Simulation summary

[r2SCAN] 2H-aluminium nitride, Y_Al–Zr_Al center, q = +1 (remark: such values missed their lab check): initial-state N 1s binding-energy shift from the perfect crystal (one atom 1.3 Å from the defect's centre) = 0.58 eV, initial-state N 1s binding-energy shift from the perfect crystal (one atom 2.0 Å from the defect's centre) = 1.01 eV, initial-state N 1s binding-energy shift from the perfect crystal (mean over 2 atoms 2.7 Å from the defect's centre) = -0.03 eV, initial-state N 1s binding-energy shift from the perfect crystal (mean over 2 atoms 3.1 Å from the defect's centre) = 0.65 eV, initial-state N 1s binding-energy shift from the perfect crystal (mean over 2 atoms 3.3 Å from the defect's centre) = 0.60 eV, initial-state N 1s binding-energy shift from the perfect crystal (one atom 3.6 Å from the defect's centre) = 0.09 eV
[r2SCAN] β-trisilicon tetranitride (P63/m), Hf_Si–V_N center, defect charge -1, at the N position coordinated by 3 silicon atoms at 1.73 Å (remark: such values missed their lab check): initial-state N 1s binding-energy shift from the perfect crystal (one atom 2.4 Å from the defect's centre) = -1.38 eV, initial-state N 1s binding-energy shift from the perfect crystal (mean over 2 atoms 2.5 Å from the defect's centre) = -1.29 eV, initial-state N 1s binding-energy shift from the perfect crystal (one atom 2.8 Å from the defect's centre, the lower in value of 2 sorts there) = -0.44 eV, initial-state N 1s binding-energy shift from the perfect crystal (mean over 2 atoms 2.8 Å from the defect's centre, the higher in value of 2 sorts there) = 0.10 eV, initial-state N 1s binding-energy shift from the perfect crystal (mean over 2 atoms 3.2 Å from the defect's centre) = -0.76 eV, initial-state N 1s binding-energy shift from the perfect crystal (mean over 2 atoms 3.3 Å from the defect's centre) = -0.50 eV
[r2SCAN] wurtzite GaN (P63mc), Si on Ga's site next to Zn on Ga's site, charge 0 (remark: such values missed their lab check): initial-state N 1s binding-energy shift from the perfect crystal (one atom 1.1 Å from the defect's centre) = -0.10 eV, initial-state N 1s binding-energy shift from the perfect crystal (mean over 2 atoms 2.4 Å from the defect's centre) = 0.40 eV, initial-state N 1s binding-energy shift from the perfect crystal (mean over 2 atoms 2.6 Å from the defect's centre) = -0.51 eV, initial-state N 1s binding-energy shift from the perfect crystal (one atom 3.2 Å from the defect's centre) = 0.41 eV, initial-state N 1s binding-energy shift from the perfect crystal (one atom 3.4 Å from the defect's centre) = -0.50 eV